DFT results

[r2SCAN+rVV10] isolated Cd atom on defective free-standing ML 1T-ZrS2 (one V_S, upper S sublayer), where it lands from below: Bader charge on the Cd atom = 0.08 e, atomic moment of cadmium by Hirshfeld analysis = 0.00 Bohr magnetons, total spin moment M_tot = 0.0 Bohr magnetons, shortest Cd-S distance = 3.52 angstrom